- rutile TiO2 with 1 Ge for Ti in 16 formula units, stress-free, space group Fmmm, the ideal rutile cell's axes a ≤ b: PBEsol on r2SCAN+rVV10 geometries (remark: this method missed its lab check) ε_∞ along a 7.09, relative permittivity at optical frequencies for E ∥ b 7.09, c-axis electronic dielectric constant 8.49
- La,Ce-codoped t-ZrO2 (P42/nmc) with 6.25% La and 3.12% Ce on the cation sublattice and 1.56% of O sites vacant for charge compensation, 0 GPa, Zr29La2CeO63 quasirandom supercell, single configuration: hybrid DFT (HSE06) (remark: not checked against measurements; the tetragonal cell is distorted, and is tetragonal only on average) mean electronic dielectric constant 4.70
- aqueous [Sc(NH2OH)(H2O)6]³⁺, capped octahedral, singlet, ligand bound by 1 O on N, protonated at amine N; ligand, in any protonation state: hydroxylamine: B3LYP-D4/C-PCM with 12 explicit outer waters (remark: a structure keeps a stray imaginary mode) mean bond length from Sc to the ligand's O on N 2.118 Å, mean Sc–O(aqua) distance 2.205 angstrom, number of hydrogen bonds donated to outer-sphere water molecules 11, number of hydrogen bonds accepted from outer-sphere water molecules 1
- amorphous Si3N4 with 4.3×10¹⁴ cm⁻² NH2 and 4.3×10¹⁴ cm⁻² NH, tricarbonyl(trimethylenemethane)ruthenium adsorbed on a full inhibitor layer of acetylacetone (enol) (bound by Hacac + NH2* → C5H7O2* + NH3; 3.4 per nm²), less one molecule per cell,, A = 1.16 nm² per cell: r2SCAN+rVV10 (remark: one patch of a glass that a learned potential made; the slab has a lower form) nearest-neighbor distance from the molecule's O to surface H 2.37 angstrom, height of the precursor Ru atom above the topmost heavy atom of the undisturbed layer 0.5 angstrom, net Bader charge of the adsorbed molecule -0.03 e
- gaseous Ni(dmap)2, name: bis(1-dimethylamino-2-propoxo)nickel: B2GP-PLYP-D3(BJ)//ωB97X-D3(BJ) (remark: not checked against measurements) adiabatic ionisation energy 6.24 eV, adiabatic electron affinity EA_ad 0.52 eV, negative-ion vertical detachment energy 1.03 eV
- solid Rh(C16H27)(C2H4)2 (C16H27 has SMILES Cc1c(C(C)C)c(C(C)C)[c-](C)c1C(C)C), molecular crystal in the P21/c structure, primitive cell of 4 formula units: rev-vdW-DF2 mass density 1.354 g/cm^3, lattice parameter (unique axis) 16.253 angstrom
- amorphous InGaZnO4 with 6.9 OH per nm², surface Ga atom (bonded to 5 O; 4.4 Å below the adsorbate-free surface's top heavy atom) beside reacted GaCl3 (split into Cl2Ga (on O) and Cl (on Zn)), coverage 0.86 per nm²: r2SCAN ΔSCF on r2SCAN+rVV10 geometries (remark: its lab check passed, but had no case like this; one small patch, and a learned potential made the glass; the surface is metastable, as it has a lower form; other products may be lower) Ga 2p3/2 binding energy shift relative to the substrate peak 0.18 eV, Ga 2p3/2 core-level shift excluding final-state screening, relative to the same line of the substrate 0.05 eV, Ga 2p3/2 XPS shift due to final-state effects, measured from the substrate's own peak 0.13 eV
- amorphous ternary oxide containing indium and zinc in a mole ratio of 1 to 2, O atom (bonded to 4 Zn; 2.69 Å from the defect) at interstitial H (charge -1; as H on metal; nearest metals Zn at 1.6 Å, In at 1.9 Å, Zn at 2.7 Å, Zn at 2.8 Å and Zn at 2.8 Å): LAK on r2SCAN geometries (remark: such values missed their lab check; a learned potential made the glass; the structure isn't a minimum in HSE06; usually not the lowest form at this charge) ¹⁷O quadrupolar coupling constant C_Q 2.09 MHz
- amorphous multicomponent oxide with In, Ga and Zn cations in a mole ratio of 3:1:2, O atom (bonded to 2 In and 1 Ga; 3.02 Å from the defect) at an O vacancy holding one H (charge +1; as H on metal; the missing O was bonded to 4 In; nearest metals In at 2.0 Å, In at 2.3 Å, In at 2.4 Å, In at 2.4 Å and In at 3.4 Å): DFT (r2SCAN) (remark: not checked against measurements; a learned potential made the glass; the structure isn't a minimum in HSE06; includes a lasting rearrangement of the glass; without the cell's charged background, about 0.2 eV higher per unit of positive charge; with the core hole its sign may differ) O 1s XPS binding energy shift (initial-state approximation) referenced to the mean of all O sites in the defect-free film -0.13 eV, initial-state chemical shift of the O 1s XPS binding energy from the same atom's defect-free value 0.23 eV
- gaseous iPr-amd, name: the neutral radical of the N,N'-diisopropylacetamidinato ligand: B2GP-PLYP-D3(BJ)//ωB97X-D3(BJ) (remark: not checked against measurements) first vertical ionization energy 8.55 eV, ionization energy (adiabatic, cation rearranged) 5.38 eV, E(neutral) − E(anion) with both at the neutral equilibrium geometry 1.84 eV, negative-ion vertical detachment energy 2.12 eV
- CH3N(CH3)CH2CN(CH2)CH3* → CH3N(CH3)CH2CN(CH)CH3* + H* on Al/Co-terminated CoAl(110): harmonic transition-state theory on r2SCAN+rVV10//rev-vdW-DF2 (remark: the same calculation in rev-vdW-DF2 missed its lab check on barriers; the slab's lower magnetic state isn't used) log10 of the rate constant of the forward reaction in s⁻¹ at 200 °C 9.5, log10 of the rate constant of the forward reaction in s⁻¹ at 300 °C 10.2, log10 of the rate constant of the forward reaction in s⁻¹ at 400 °C 10.6, base-10 logarithm of the per-site reverse rate constant in s⁻¹ at 300 °C and unit coverages 4.9
- alpha-gallium oxide, spherical average: HSE06 (partly with r2SCAN force constants) + Boltzmann transport (3- and 4-phonon scattering) (remark: not checked against measurements) κ_L (300 K, isotopically pure) 14.8 W/m·K